crystal & symmetry & system & theory & remark & result \\
\hline
double perovskite BiCl₆Cs₂In & - & - & WC & - & volume per atom 35.2 Å^3/atom \\
Ga₂InN₄Sc & R-3m & (0001)-plane biaxial strain: +2.4% & hybrid DFT (HSE06) & doubtful: the step to a band edge, which was taken from another method's bands, may not hold here & calculated E_g 2.46 eV \\
Cu₃In₃S₅Se & P31m & - & DFT (r2SCAN) & - & formation energy -0.56 eV atom⁻¹ \\
LiLu2NbO6 & R3 & - & DFT (PBEsol) & doubtful & directional harmonic mean hole mass ⟨1/m_h*⟩⁻¹ 2.143 m₀ \\
Au₂BiGe₂Sb & Pm & - & r2SCAN+SOC & - & average DOS within approximately ±0.2 eV of the Fermi level 0.431 states/eV per atom \\
Ir₅Ta₃ & Amm2 & under an applied pressure of 3 GPa & DFT (PBEsol) & - & average DOS within approximately ±0.2 eV of the Fermi level 0.552 states/eV per atom \\
HfSSe & P3m1 & (0001)-plane biaxial strain: -2% & HSE06+D3(BJ) & - & calculated E_g 0.48 eV \\
MoRh2Zn & P4/mmm & - & PET-OMat-S (machine-learned potential) & - & second-order elastic constant C44 128.2 GPa; ν_H 0.289; speed of sound (longitudinal, polycrystalline) 5.617 km/s; transverse acoustic velocity v_T in polycrystalline form 3.058 km/s; elastic-constant Debye temperature T_D 418.4 K \\
Ag₆Ca₃MgSc₂ & I4mm & - & GAM & - & volume per atom 24.1 Å^3/atom \\
Nb₂TaTi & Pmmm & using the TiTaW₂ cell parameters & DFT (r2SCAN) & - & mean nearest-neighbor separation 2.758 Å; mean distance d_avg of the 8 nearest atoms from the Nb site 2.772 Å \\
AgTe₂Y & P2₁2₁2₁ & - & hybrid DFT (HSE06) & - & lowest zone-center optical phonon frequency (negative if imaginary) 29.72 cm-1 \\
CaP₂Ta & R-3m & - & DFT (PBEsol) & - & average DOS within approximately ±0.2 eV of the Fermi level 0.493 states/eV per atom; average electron speed at the Fermi level 4.534 10⁵ m/s; arithmetic mean of the Voigt and Reuss shear moduli 64.25 GPa; Hill-averaged Young's modulus 160.3 GPa; second-order elastic constant C11 189.8 GPa; second-order elastic constant C12 49.16 GPa \\
GeHfPZr & R3m & - & DFT (PBEsol) & - & second-order elastic constant C13 123.2 GPa; second-order elastic constant C33 187.8 GPa; second-order elastic constant C44 105.9 GPa; unscreened plasma energy averaged over polarisation directions 3.846 eV; free-carrier plasma energy in the ab plane 3.508 eV; Drude plasma energy ħω_p along the c axis 4.445 eV \\
Hf₂S₆Sn & P-3m1 & under an applied pressure of 1.5 GPa & r2SCAN+D3(BJ) & - & volume per atom 21.6 Å^3/atom \\
Cu₂HgSe₄Si & I-42m & - & DFT (PBEsol) & - & bulk elastic modulus 69 GPa \\
RbMoSeO6 & P312 & - & MACE-MPA-0 (machine-learned potential) & without LO-TO splitting & highest phonon wavenumber at q = 0 (without LO–TO splitting) 635 cm-1 \\
AgCuHgPbTe4 & I-4 & - & hybrid DFT (HSE06) & - & calculated E_g 0.00 eV \\
LaIrCo2 & C2/m & - & hybrid DFT (HSE06) & without LO-TO splitting & highest phonon wavenumber at q = 0 (without LO–TO splitting) 263 cm-1 \\
Bi₂Ca₂O₇ & C2/m & - & PET-OMat-S (machine-learned potential) & without LO-TO splitting & highest phonon wavenumber at q = 0 (without LO–TO splitting) 673 cm-1 \\
AlGa₂La₃Si₃Sr₃ & C2 & - & DFT (r2SCAN) & - & volume per atom 28.3 Å^3/atom \\
ordered CdS₀.₅Se₀.₅ & I4₁/amd & - & sX-LDA & - & calculated E_g 0.49 eV \\
MgRuY₂ & P4/mmm & - & DFT (r2SCAN) & - & volume per atom 24.2 Å^3/atom \\
In5NP3As & Imm2 & -2% uniaxial strain along [100] & r2SCAN+D3(BJ) & - & strain energy per atom 2.932 meV per atom; uniaxial stress (tension positive) -2.010 GPa \\
Cs₃FrI₄ & Cmmm & - & DFT (PBEsol) & - & calculated E_g 3.80 eV \\
CSi₆Sn₅ & C2 & - & PET-OMAD-S (machine-learned potential) & - & volume per atom 23.0 Å^3/atom \\
titanium(IV) oxide-II & Pbcn & +2.4% [010] uniaxial strain & mBEEF & - & strain energy per atom 3.786 meV per atom; uniaxial stress (tension positive) 5.040 GPa \\
F₆IrNa & R-3 & - & r2SCAN+rVV10 & - & average DOS within approximately ±0.2 eV of the Fermi level 0.668 states/eV per atom; spin polarisation of the electronic states near the Fermi level -100 %; largest local spin magnetic moment μ_spin 1.047 μ_B \\
Ba₃N₈O₆P₆ & P-3 & - & DD-RSH-CAM+SOC & - & calculated E_g 7.49 eV \\
Ba4Zn2Sb3P & Cm & - & AM05 & - & volume per atom 33.3 Å^3/atom \\
KNaAg2C4N4 & P2/m & at 8 GPa & DFT (r2SCAN) & - & volume per atom 14.3 Å^3/atom \\
ordered GaP₀.₆Sb₀.₄ & R3m & (11-20)-plane biaxial strain: +2% & DFT (r2SCAN) & - & volume per atom 24.2 Å^3/atom \\
MgZr₃ & I4/mmm & (001)-plane biaxial strain: +0.75% & hybrid DFT (HSE06) & - & lowest zone-center optical phonon frequency (negative if imaginary) 70.07 cm-1 \\